Relaxed structures from a DFT study of a recoiling As atom in InGaAs2; CuAu-ordered zinc blende structure, bonded to 2 Ga and 2 In, 144-atom cell at 0 K, 5° from pointing at a bonded neighbour, on a line that passes 0.2 Å from the Ga atom 2.5 Å ahead

They can include metastable forms, forms that only their symmetry keeps from distorting, and reference structures, such as a clean host or a free molecule. Many lattices were held, and may come from another functional. Learned potentials proposed many of the starting structures, and made any amorphous part.

A supercell after a recoil (72 As, 36 Ga and 36 In atoms), relaxed in r2SCAN:
144
Lattice="12.4592 0 11.8422 0 12.4592 11.8422 -12.4592 0 11.8422" pbc="T T T"
As -2.021 0.009 4.377
As 2.143 0.021 4.354
In 0.085 0.005 5.95
In 0.084 4.152 5.946
In -4.095 0.014 5.975
As 0.043 2.08 7.549
As 4.161 2.079 7.465
As -4.112 2.081 7.578
As 0.048 6.221 7.559
Ga -2.021 2.079 8.926
Ga 2.127 2.078 8.891
Ga 6.113 2.079 8.93
Ga -2.028 6.221 8.924
Ga 2.133 6.235 8.91
Ga -6.166 2.079 8.987
As -10.34 0 10.286
As -2.051 0.003 10.288
As 2.13 0 10.264
As -6.184 4.145 10.35
As -2.049 4.154 10.289
As 2.132 4.155 10.264
As 6.285 4.161 10.26
As -2.032 8.297 10.295
As 2.128 8.298 10.3
As -6.184 0.014 10.352
In 0.043 -0.001 11.846
In 0.047 4.156 11.847
In -12.407 0.013 11.902
In 4.196 -0.001 11.866
In 8.339 0.003 11.896
In 4.197 4.161 11.868
In 8.338 4.159 11.894
In -4.106 8.284 11.9
In 0.044 8.309 11.893
In -8.273 0.129 11.969
In -4.08 0.131 11.96
In -8.273 4.032 11.966
In -4.081 4.024 11.959
As 0.12 2.077 13.44
As 4.225 2.079 13.464
As 8.348 2.081 13.486
As -4.155 6.195 13.482
As 0.043 6.21 13.494
As 4.209 6.236 13.468
As 0.051 10.384 13.487
As -8.107 2.081 13.655
As -4.286 2.079 13.669
Ga -2.053 2.078 14.591
Ga -10.275 2.079 14.76
Ga 2.159 2.079 14.825
Ga 10.426 2.077 14.846
Ga 2.141 6.251 14.841
Ga -2.079 6.361 14.763
Ga -2.033 10.414 14.834
Ga 2.143 10.412 14.841
Ga 6.28 2.08 14.851
Ga -6.213 6.165 14.943
Ga 6.275 6.227 14.852
As -6.201 0.212 15.984
As -6.201 3.947 15.987
As -2.032 0.039 16.196
As 2.179 0.001 16.186
As 6.292 0.007 16.209
As -10.316 4.138 16.195
As -2.031 4.113 16.202
As 10.437 4.145 16.218
As 2.179 4.156 16.186
As 6.292 4.152 16.212
As -6.196 8.318 16.198
As -2.04 8.343 16.225
As 2.138 8.318 16.203
As 6.266 8.3 16.199
Ga -2.145 2.075 17.725
In -8.151 4.188 17.702
In -4.339 4.313 17.724
In 4.31 12.43 17.7
In 8.366 4.148 17.818
In 4.233 4.169 17.823
In 0.125 4.279 17.772
In -8.25 8.314 17.817
In -4.14 8.345 17.806
In 0.064 8.337 17.79
In 4.21 8.306 17.816
In 8.322 8.278 17.81
As -4.107 2.083 19.348
As -0.062 2.081 19.33
As 4.227 2.078 19.401
As -8.262 6.218 19.383
As 4.212 6.235 19.423
As 8.348 6.218 19.42
As -4.102 6.274 19.423
As 0.052 6.279 19.425
As 8.358 10.349 19.424
As -8.248 10.383 19.425
As -4.114 10.403 19.42
As 0.048 10.395 19.402
As 4.199 10.401 19.383
Ga 2.21 2.076 20.812
Ga -2.031 6.248 20.777
Ga 2.139 6.242 20.779
Ga 6.282 6.196 20.808
Ga -6.204 6.263 20.758
Ga -10.321 10.376 20.781
Ga -6.178 10.422 20.81
Ga -2.029 10.395 20.765
Ga 2.134 10.38 20.752
Ga 6.256 10.354 20.759
Ga 10.428 10.373 20.778
Ga -2.087 2.081 20.858
As -2.036 4.18 22.148
As 2.117 4.155 22.124
As -6.183 8.322 22.142
As -2.03 8.321 22.139
As 2.131 8.317 22.141
As 6.276 8.295 22.143
As 6.286 12.458 22.102
As 10.425 12.44 22.15
In 0.05 4.144 23.741
In -8.254 8.342 23.745
In -4.106 8.333 23.741
In 0.047 8.306 23.735
In 4.206 8.278 23.746
As 0.033 2.079 25.338
As -4.113 6.239 25.322
As 0.05 6.231 25.328
As 4.205 6.204 25.322
As -8.253 10.414 25.322
As -4.153 10.421 25.326
As 0.045 10.405 25.333
As 4.206 10.384 25.311
As 8.345 10.379 25.32
Ga -2.076 10.253 26.607
Ga -2.032 6.2 26.678
Ga 2.142 6.206 26.683
Ga 2.138 10.365 26.684
Ga 6.274 10.39 26.692
Ga -6.212 10.453 26.785
As 2.137 8.299 28.046
As -2.04 8.272 28.067
In 0.063 8.281 29.635
In -4.338 12.31 29.565
In 0.126 12.34 29.612
In 4.234 12.448 29.664
As 0.051 10.341 31.268
